{"formula": "Mg₄Pd₂Sn₃", "sg": "C2/m", "xc": "DFT (r2SCAN)", "NN Mg–Pd separation [Å]": 2.76, "NN Pd–Sn separation [Å]": 2.77}